According to r2SCAN ΔSCF on HSE06 geometries, a Ge atom (bonded to 3 Si at 2.39 to 2.72 Å and 1 Ge at 2.43 Å; 2.1 Å from the defect's centre; 7.7 Å into the Si0.75Ge0.25 from the other interface) at a Si vacancy (charge -2; 8.9 Å into the Si0.75Ge0.25 from the interface) in a stack of SiO2 on Si0.75Ge0.25(001) biaxially strained to the Si lattice constant (remark: atoms' shifts narrowly missed their lab check; one small model of the interface; the alloy is an ordered stand-in) has a core-level Ge 2p binding-energy shift (relative to the mean line inside the Si0.75Ge0.25 without the defect) of -0.99 eV.